At the PBEsol+U level, orthorhombic NiF₂ (nickel(II) fluoride) (Cmmm) shows a highest spin moment of any atom of 1.759 Bohr magnetons. Experiment gives NiF2 (tetragonal, P42/mnm) an ordered moment of 2 μB (for Ni, 23 K). At the mBEEF level, tetragonal LuCr₄Al₈ (I4/mmm) (remark: doubtful) shows a highest spin moment of any atom of 1.102 Bohr magnetons. At the HSE12 level, Mn6FeGaN2 (Fm-3m) shows a highest spin moment of any atom of 3.599 Bohr magnetons. At the DFT-PBEsol level, ZnMn3O7 (R-3) (remark: not the ground state) shows a highest spin moment of any atom of 2.524 Bohr magnetons. According to DFT-r2SCAN, tetragonal Cd₄MnS₅ (I-4) has a highest spin moment of any atom of 4.362 Bohr magnetons. At the DFT-r2SCAN level, the (11-20) facet of rhombohedral LiCrSe₂ (R-3m) (d_slab = 11.0 Å) shows a highest spin moment of any atom of 3.101 Bohr magnetons. At the HISS level, Cl_O (site 2 of 3) in monoclinic La₂WO₆ (P2₁/c) (8.33% Cl doping) (remark: doubtful: differences from other cells or methods may come from unequal k-meshes, smearings or other settings) shows a highest spin moment of any atom of 0.401 Bohr magnetons. At the DFT-HSE06 level, rhombohedral MnHfF₆ (R-3) (remark: doubtful) shows a highest spin moment of any atom of 4.492 Bohr magnetons. According to DFT-PBEsol, hexagonal PuCl₃ (plutonium trichloride) (P6₃/m) has a highest spin moment of any atom of 4.740 Bohr magnetons. At the HISS level, pyrochlore Y₂V₂O₇ shows a highest spin moment of any atom of 0.890 Bohr magnetons. At the r2SCAN+D3(BJ) level, CuSiO3 (Pmma) (remark: not the ground state) shows a highest spin moment of any atom of 0.695 Bohr magnetons. According to DFT-r2SCAN, RbCoBiCl6 (P312) has a highest spin moment of any atom of 2.656 Bohr magnetons. According to DFT-r2SCAN, Rh_Mn× in tetragonal ZrMnRh₂ (P4/mmm) (supercell of 32 atoms) (remark: not the ground state; doubtful: the result may have an error that comes from the set-up or the analysis) has a highest spin moment of any atom of 4.188 Bohr magnetons. According to PBEsol+SOC, Sb_Te in tetragonal Ra₂TeF₂ (I4/mmm) (1/5 substitution) (remark: doubtful: differences from other cells or methods may come from unequal k-meshes, smearings or other settings) has a highest spin moment of any atom of 0.210 Bohr magnetons. At the r2SCAN+rVV10 level, rhombohedral Na₂MnTeO₆ (R3) shows a highest spin moment of any atom of 2.632 Bohr magnetons. According to r2SCAN+rVV10, the (11-20) surface of TlCdCrCl6 (P312) (13.0 Å film) has a highest spin moment of any atom of 2.809 Bohr magnetons. At the r2SCAN+SOC level, triclinic CuTa₂O₆ (copper(II) tantalate) (P-1) (remark: not the ground state) shows a highest spin moment of any atom of 0.679 Bohr magnetons and a maximum on-site orbital magnetic moment (absolute value) of 0.037 Bohr magnetons. According to DFT-r2SCAN, SrMnF6 (R-3m) has a highest spin moment of any atom of 2.565 Bohr magnetons. At the DFT-r2SCAN level, the (010) facet of monoclinic La₂MnNiO₆ (d_slab = 10.8 Å) shows a highest spin moment of any atom of 2.746 Bohr magnetons. At the DFT-PBEsol level, the (100) surface of EuZn2Sn2 (P4/nmm) (4.5 Å film) shows a highest spin moment of any atom of 6.829 Bohr magnetons. According to DFT-PBEsol, rhombohedral CrAlF₆ (R-3) has a highest spin moment of any atom of 2.502 Bohr magnetons. According to DFT-PBEsol, the (100) facet of tetragonal Cs₂VF₄ (I4/mmm) (d_slab = 6.3 Å) (remark: not the ground state) has a highest spin moment of any atom of 2.330 Bohr magnetons. At the r2SCAN+rVV10 level, orthorhombic Ca₃MnN₃ (Cmcm) shows a highest spin moment of any atom of 1.653 Bohr magnetons. At the DFT-r2SCAN level, BaMnS2O8 (P321) shows a highest spin moment of any atom of 4.444 Bohr magnetons. At the HISS level, orthorhombic MgV₄O₁₀ (Amm2) shows a highest spin moment of any atom of 0.770 Bohr magnetons. According to DFT-r2SCAN, Ta2VO6 (C2/m) has a highest spin moment of any atom of 2.631 Bohr magnetons. According to DFT (LDA), a (0001) surface slab of NiCu₂Al₂ (thickness: approx. 10 Å, indexing: ordered cell, substitution: Mg for outermost Al) (remark: doubtful) has a highest spin moment of any atom of 0.000 Bohr magnetons. At the r2SCAN+rVV10 level, the (100) facet of monoclinic TlCuBiCl₆ (C2) (d_slab = 3.5 Å) shows a highest spin moment of any atom of 0.562 Bohr magnetons. According to DFT-r2SCAN, the (10-10) facet of trigonal RbFeMo₂O₈ (rubidium iron molybdate) (P-3) (d_slab = 4.9 Å) (remark: not the ground state) has a highest spin moment of any atom of 3.996 Bohr magnetons. At the r2SCAN-L level, Ir substituting for Pb in galena (PbS) (Fm-3m) (1 in 16) shows a highest spin moment of any atom of 0.254 Bohr magnetons. At the DFT-HSE06 level, Cr_Cu in anti-ReO3 copper(I) nitride (4.17% Cr doping) (remark: doubtful: differences from other cells or methods may come from unequal k-meshes, smearings or other settings) shows a highest spin moment of any atom of 3.475 Bohr magnetons. According to HSE12s, trigonal SrRhCoO₆ (P312) has a highest spin moment of any atom of 1.051 Bohr magnetons.